Computed values

Formula, Symmetry, Case, Functional, Result
PbCs2O3, No. 63, under biaxial strain of +2% in the (001) plane, MACE-MPA-0+D3(BJ) (machine-learned potential), "energy relative to the unstrained cell 4.322 meV/atom; mean in-plane stress, positive in tension 1.427 GPa"
ordered In1.5Ga0.5O3, No. 146, "(0001) biaxial strain, ε∥ = -2.4%, ε⊥ = 0", DFT (PBEsol), "energy relative to the unstrained cell 22.28 meV/atom; mean in-plane stress, positive in tension -12.47 GPa"
tetragonal HfO2, -, "(100) biaxial strain, ε∥ = -3.6%, ε⊥ = 0", DFT (PBEsol), "energy relative to the unstrained cell 45.16 meV/atom; mean in-plane stress, positive in tension -19.95 GPa"
ordered In0.25Ga0.75P0.25As0.75, No. 6, "ε = -2.25% along [010], all other strain components zero", AM05, "energy relative to the unstrained cell 4.781 meV/atom; uniaxial stress, positive in tension -2.910 GPa"
ordered CuIn0.25Ga0.75O2, No. 164, under biaxial strain of +3% in the (0001) plane, DFT (PBE), "energy relative to the unstrained cell 13.55 meV/atom; mean in-plane stress, positive in tension 5.954 GPa"
ordered Hf0.75Ti0.25S2, -, "2D sheet, isotropic in-plane strain of -1%", MACE-MPA-0+D3(BJ) (machine-learned potential), "energy relative to the unstrained cell 2.552 meV/atom; mean in-plane stress, positive in tension -1.147 N/m"
BiSb3SeTe5, Cm, -2.4% biaxial strain in the (100) plane, MACE-MPA-0+D3(BJ) (machine-learned potential), "energy relative to the unstrained cell 6.677 meV/atom; mean in-plane stress, positive in tension -1.457 GPa"
SnGe, I-4m2, +2.4% biaxial strain in the (001) plane, PET-MAD-S 1.6 (machine-learned potential), "energy relative to the unstrained cell 7.500 meV/atom; mean in-plane stress, positive in tension 1.719 GPa"
CdS, P63mc, +0.5% biaxial strain in the (10-10) plane, PET-MAD-S 1.6+D3(BJ) (machine-learned potential), "energy relative to the unstrained cell 0.306 meV/atom; mean in-plane stress, positive in tension 0.374 GPa"
Al3PN2, No. 36, -1.5% strain applied along the [001] axis, DFT (PBE), "energy relative to the unstrained cell 2.122 meV/atom; uniaxial stress, positive in tension -3.330 GPa"
CaCdBr4, P2/m, -3% uniaxial strain along [001], PBE+D3(BJ), "energy relative to the unstrained cell 2.768 meV/atom; uniaxial stress, positive in tension -0.962 GPa"
double perovskite WZnBa2O6, -, "ε = +2.4% along [110], all other strain components zero", PET-MAD-S 1.6+D3(BJ) (machine-learned potential), "energy relative to the unstrained cell 5.361 meV/atom; uniaxial stress, positive in tension 5.242 GPa"
Mo2TaN3, No. 187, -1% strain applied along the [0001] axis, PET-OMat-S (machine-learned potential), "energy relative to the unstrained cell 1.804 meV/atom; uniaxial stress, positive in tension -5.697 GPa"
CuAu-ordered Ga0.5Al0.5N, -, under biaxial strain of -2% in the (001) plane, DFT (PBE), "energy relative to the unstrained cell 7.810 meV/atom; mean in-plane stress, positive in tension -5.652 GPa"
ZrBaO3, No. 140, -1.5% strain applied along the [001] axis, DFT (PBEsol), "energy relative to the unstrained cell 2.991 meV/atom; uniaxial stress, positive in tension -4.362 GPa"
WHfO5, No. 25, under biaxial strain of -1% in the (001) plane, MACE-MPA-0 (machine-learned potential), "energy relative to the unstrained cell 3.830 meV/atom; mean in-plane stress, positive in tension -4.213 GPa"